Simulation summary

Compound  Case  Theory  Remark  Result
clean TiC(100) surface  reaction [C4H9S]* + Hf(NMe2)4 → NMe2* + [C4H9S]Hf(NMe2)3 (Hf(NMe2)4 = tetrakis(dimethylamido)hafnium) at a full inhibitor layer of butanethiol (bound by BuSH → C4H9S* + H*; 2.5 per nm²), less one molecule per cell,, 1.21 nm² cell, gas at 10 Pa  transition-state theory on r²SCAN+rVV10  not checked against measurements; crowded by its periodic images; from a constrained structure, not a true saddle; with estimated vibrations  Arrhenius activation energy of the reaction from the adsorbed state (250 °C) 1.50 eV; log10 of the prefactor of the reaction from the adsorbed state in s⁻¹ (250 °C) 13.1; log10 of the rate constant of the reaction from the adsorbed state in s⁻¹ (250 °C) -1.4
amorphous WO3 with 4.1 OH per nm² (a model of tungsten's native oxide), carrying the product of MoF6 → MoF5* + F*  reaction MoF5* + H2 → MoHF4* + HF, 1.46 nm² cell, gas at 10 Pa  transition-state theory on rev-vdW-DF2//r²SCAN+rVV10  not checked against measurements; a higher saddle may lie on the way; an unconfirmed saddle; one patch of a glass that a learned potential made; the precursor's own reaction is doubtful  Arrhenius activation energy of the reaction from the adsorbed state (250 °C) 1.63 eV; log10 of the rate constant of the reaction from the adsorbed state in s⁻¹ (250 °C) -5.1; log10 of the reaction probability per collision (250 °C) -18.3
W (110), bare  reaction Mo(cht)(CO)3 → Mo(cht)(CO)2* + CO* (Mo(cht)(CO)3 = tricarbonyl(cycloheptatriene)molybdenum) at a full inhibitor layer of butanal (bound by butanal → C4H7O* + ½ H2; 4.0 per nm²), 1.48 nm² cell, gas at 10 Pa  transition-state theory on optB88-vdW//r²SCAN+rVV10  not checked against measurements; from a constrained structure, not a true saddle; the inhibitors move aside, over an unknown barrier; with estimated vibrations  Arrhenius activation energy of the reaction from the adsorbed state (250 °C) 1.67 eV; log10 of the rate constant of the reaction from the adsorbed state in s⁻¹ (250 °C) -6.3; log10 of the reverse rate constant in s⁻¹ (250 °C) -1.7; log10 of the forward rate per site in s⁻¹, ignoring the reverse reaction (250 °C) -14.4
clean TiN(100) surface  reaction [C4H10Si]H* + MoCl5 → [C4H10Si]MoCl4* + HCl at a full inhibitor layer of butylsilane (bound by SiH3(nBu) → SiC4H11* + ½ H2; 5.6 per nm²), less one molecule per cell,, 1.78 nm² cell, gas at 10 Pa  transition-state theory on r²SCAN+rVV10  not checked against measurements; a lower path may exist; from a constrained structure, not a true saddle; other bonds change too; the adsorbed precursor is ionized, so this holds only at about one per cell; the true top may be higher; with estimated vibrations  Arrhenius activation energy of the reaction from the adsorbed state (400 °C) 3.05 eV; log10 of the prefactor of the reaction from the adsorbed state in s⁻¹ (400 °C) 10.8; log10 of the rate constant of the reaction from the adsorbed state in s⁻¹ (400 °C) -12.0
amorphous Si3N4 with 4.3 NH2 and 4.3 NH per nm²  reaction N-H* + HfCl4 → N-HfCl3* + HCl at a full inhibitor layer of phenol (bound by phenol → C6H5O* + H*; 1.7 per nm²), less one molecule per cell,, 1.16 nm² cell, gas at 10 Pa  transition-state theory on rev-vdW-DF2//r²SCAN+rVV10  not checked against measurements; its edge-sharing tetrahedra may be unusually reactive; one patch of a glass that a learned potential made; the slab has a lower form; with estimated vibrations  Arrhenius activation energy of the reaction from the adsorbed state (250 °C) 0.34 eV; log10 of the rate constant of the reaction from the adsorbed state in s⁻¹ (250 °C) 9.8; log10 of the reaction probability per collision (250 °C) 0.0
Ru (0001), bare  reaction Ru(acac)3 → C15H20O6Ru* + H* (by C-H scission; Ru(acac)3 = tris(acetylacetonato)ruthenium), 1.57 nm² cell, gas at 10 Pa  transition-state theory on rev-vdW-DF2//r²SCAN+rVV10  this method missed its lab check on sticking probabilities; crowded by its periodic images; the adsorbed molecule has a nearly broken bond  Arrhenius activation energy of the reaction from the adsorbed state (250 °C) 1.01 eV; log10 of the rate constant of the reaction from the adsorbed state in s⁻¹ (250 °C) 2.6
amorphous HfO2 with 6.7×10¹⁴ OH/cm²  reaction C6H6N* + H2O → aniline + OH* at a full inhibitor layer of aniline (bound by aniline + OH* → C6H6N* + H2O; 4.2 per nm²), 1.19 nm² cell, gas at 10 Pa  transition-state theory on rev-vdW-DF2//r²SCAN+rVV10  r2SCAN+rVV10 missed its lab check on layers' densities and losses; a higher saddle may lie on the way; one patch of a glass that a learned potential made  Arrhenius activation energy of the reaction from the adsorbed state (250 °C) 0.62 eV; log10 of the rate constant of the reaction from the adsorbed state in s⁻¹ (250 °C) 6.4; log10 of the reverse rate constant in s⁻¹ (250 °C) 8.4; log10 of the reaction probability per collision (250 °C) -2.3
MoO2(acac)2-exposed amorphous Ta2O5 (4.7 OH·nm⁻²) carrying O-MoO2(acac)* from reaction with O-H*, with Hacac released  reaction MoO2(acac)* + H2 → MoHO2* + Hacac, 1.27 nm² cell, gas at 10 Pa  transition-state theory on HSE06-D3(BJ)//r²SCAN+rVV10  not checked against measurements; one patch of a glass that a learned potential made; the precursor's own reaction is doubtful; the reference surface relaxed to a lower form; the slab has a lower form  Arrhenius activation energy of the reaction from the adsorbed state (250 °C) 1.34 eV; log10 of the rate constant of the reaction from the adsorbed state in s⁻¹ (250 °C) -1.7; log10 of the reverse rate constant in s⁻¹ (250 °C) 2.5; Arrhenius activation energy of desorption of the gaseous product (250 °C) 1.57 eV; log10 of the rate constant of desorption of the gaseous product in s⁻¹ (250 °C) 4.1; log10 of the reaction probability per collision (250 °C) -14.6
Cu (111), bare  reaction [CHO2]* + Ru(tmm)(CO)3 → [CHO2]Ru(tmm)(CO)2* + CO (Ru(tmm)(CO)3 = tricarbonyl(trimethylenemethane)ruthenium) at a full inhibitor layer of HCOOH (bound by HCOOH → CHO2* + ½ H2; 6.7 per nm²), 1.48 nm² cell, gas at 10 Pa  transition-state theory on optB88-vdW//r²SCAN+rVV10  not checked against measurements; an unconfirmed saddle; with estimated vibrations  Arrhenius activation energy of the reaction from the adsorbed state (250 °C) 1.61 eV; log10 of the rate constant of the reaction from the adsorbed state in s⁻¹ (250 °C) -2.9; log10 of the reverse rate constant in s⁻¹ (250 °C) 6.7; log10 of the reaction probability per collision (250 °C) -15.6
disordered RuO2 layer on Ru(0001), with 3.8 OH per nm² (a model of ruthenium's native oxide)  reaction O-H* + Ru(EtCp)2 → O-Ru(EtCp)* + EtCpH (Ru(EtCp)2 = bis(ethylcyclopentadienyl)ruthenium) at a full inhibitor layer of acetic acid (bound by AcOH + OH* → C2H3O2* + H2O; 3.8 per nm²), less one molecule per cell,, 1.57 nm² cell, gas at 10 Pa  transition-state theory on optB88-vdW//r²SCAN+rVV10  not checked against measurements; its electronic state is in doubt; one patch of a glass that a learned potential made; the reference layer relaxed to a lower form; with estimated vibrations  Arrhenius activation energy of the reaction from the adsorbed state (250 °C) 1.83 eV; log10 of the rate constant of the reaction from the adsorbed state in s⁻¹ (250 °C) -5.1; log10 of the reverse rate constant in s⁻¹ (250 °C) 4.6; Arrhenius activation energy of desorption of the gaseous product (250 °C) 1.04 eV; log10 of the rate constant of desorption of the gaseous product in s⁻¹ (250 °C) 8.9; log10 of the reaction probability per collision (250 °C) -13.5
hydroxylated monoclinic ZrO2(-111), with 4.5 bridging OH per nm², carrying the product of Ru(chd)(CO)3 → Ru(chd)(CO)2* + CO  reaction Ru(chd)(CO)2* + H2 → Ru(chd)(CO)2(H2) (which leaves the surface), 1.33 nm² cell, gas at 10 Pa  transition-state theory on r²SCAN+rVV10  not checked against measurements  Arrhenius activation energy of the reaction from the adsorbed state (250 °C) 0.76 eV; log10 of the prefactor of the reaction from the adsorbed state in s⁻¹ (250 °C) 12.4; log10 of the rate constant of the reaction from the adsorbed state in s⁻¹ (250 °C) 5.1; log10 of the reverse rate constant in s⁻¹ (250 °C) 9.7; Arrhenius activation energy of desorption of the gaseous product (250 °C) 0.61 eV; log10 of the prefactor of desorption of the gaseous product in s⁻¹ (250 °C) 17.7
amorphous SiO2 with 4.1×10¹⁴ OH/cm²  reaction O-H* + Ru(EtCp)2 → O-Ru(EtCp)* + EtCpH (Ru(EtCp)2 = bis(ethylcyclopentadienyl)ruthenium) at a full inhibitor layer of phenylphosphonic acid (bound by PhPO3H2 + OH* → PC6H6O3* + H2O; 3.4 per nm²), less one molecule per cell,, 1.45 nm² cell, gas at 10 Pa  transition-state theory on HSE06-D3(BJ)//r²SCAN+rVV10  not checked against measurements; from a constrained structure, not a true saddle; one patch of a glass that a learned potential made; the slab has a lower form; with estimated vibrations  Arrhenius activation energy of the reaction from the adsorbed state (250 °C) 2.58 eV; log10 of the rate constant of the reaction from the adsorbed state in s⁻¹ (250 °C) -13.8; log10 of the reaction probability per collision (250 °C) -25.3
clean C54-TiSi2(001)  reaction Hf(NMe2)4 → C8H23HfN4* + H* (by C-H scission; Hf(NMe2)4 = tetrakis(dimethylamido)hafnium) at a full inhibitor layer of butanal (bound by butanal → C4H7O* + H*; 3.8 per nm²), 1.57 nm² cell, gas at 10 Pa  transition-state theory on r²SCAN+rVV10  not checked against measurements; an unconfirmed saddle; the inhibitors move aside, over an unknown barrier; the slab has a lower form; with estimated vibrations  Arrhenius activation energy of the reaction from the adsorbed state (250 °C) 0.90 eV; log10 of the rate constant of the reaction from the adsorbed state in s⁻¹ (250 °C) -0.6; log10 of the reaction probability per collision (250 °C) -11.9
bare cubic TaN(100), distorted  reaction HfCl4 → HfCl4* (between the inhibitors) at a full inhibitor layer of 3-hexyne (bound by hexyne → C6H9* + ½ H2; 3.2 per nm²), less one molecule per cell,, 1.54 nm² cell, gas at 10 Pa  transition-state theory on optB88-vdW//r²SCAN+rVV10  not checked against measurements; from a constrained structure, not a true saddle; its electronic state is in doubt; the ideal slab's distortion is peculiar to this cell; the top may be a constrained point on the way into the layer; with estimated vibrations  Arrhenius activation energy of the reaction from the adsorbed state (250 °C) 0.79 eV; log10 of the rate constant of the reaction from the adsorbed state in s⁻¹ (250 °C) 5.9; log10 of the reverse rate constant in s⁻¹ (250 °C) -12.0; log10 of the reaction probability per collision (250 °C) -2.2
hydrogen-terminated silicon (110) surface with one H atom on each topmost Si  reaction Ru(tmm)(CO)3 → Ru(tmm)(CO)2* + CO (Ru(tmm)(CO)3 = tricarbonyl(trimethylenemethane)ruthenium), 1.25 nm² cell, gas at 10 Pa  transition-state theory on rev-vdW-DF2//r²SCAN+rVV10  this method missed its lab check on sticking probabilities  Arrhenius activation energy of the reaction from the adsorbed state (250 °C) 1.75 eV; log10 of the rate constant of the reaction from the adsorbed state in s⁻¹ (250 °C) -3.7; log10 of the reverse rate constant in s⁻¹ (250 °C) 3.7; log10 of the reaction probability per collision (250 °C) -18.2
wz-CoO(0001) with 5.7 bridging OH nm⁻², as a model of the native oxide on cobalt  reaction Mo(C6H6)2 → Mo(C6H6)* + C6H6, 1.40 nm² cell, gas at 10 Pa  transition-state theory on rev-vdW-DF2//r²SCAN+rVV10  this method missed its lab check on sticking probabilities; a lower path may exist; this method nearly closes the oxide's gap  Arrhenius activation energy of the reaction from the adsorbed state (250 °C) 0.82 eV; log10 of the rate constant of the reaction from the adsorbed state in s⁻¹ (250 °C) 5.0; log10 of the reverse rate constant in s⁻¹ (250 °C) 2.0